With r2SCAN meta-GGA, we obtain for Sb on In's site in InAlP2 (P-4m2) a Sb–P nearest-neighbour bond length for charge -1 of 2.60 Å and a Δr(Sb) from the lattice site, q = -1 of 0.70 Å.